Calculated properties

Zn4Se3S [P-43m], temperature: 300 | Boltzmann equation in the hybrid HSE06 | directionally averaged HSE06 κ_L at 300 K: 15.9 W/mK | lattice thermal conductivity along the least conductive direction at 300 K (BTE, HSE06): 15.90 W/mK | HSE06 Boltzmann-transport lattice thermal conductivity anisotropy (highest/lowest direction) at 300 K: 1.00 | mean ratio of phonon linewidth to phonon frequency at 300 K from the Boltzmann equation with HSE06 force constants: 1.30 % | off-diagonal share of the lattice thermal conductivity at 300 K in an HSE06 BTE calculation: 2.00 %
tetragonal HfTa2N (hafnium tantalum nitride) [P4/nmm, #129] | Ziman's formula (on r²SCAN's electron-phonon coupling, with PBEsol's spin-orbit correction) | phonon-limited TCR at 300 K (r2SCAN, including any SOC correction): 0.364 % per K
tetragonal Ag-Zn-Al compound Ag5Zn4Al(110) slab [P4/mmm, #123] | r2SCAN | γ_surf: 0.91 J/m^2
tetragonal Mo4FeB3 (molybdenum iron boride) [I4/mcm, #140] | r2SCAN | magnetic moment per atom: 0.00 Bohr magnetons per atom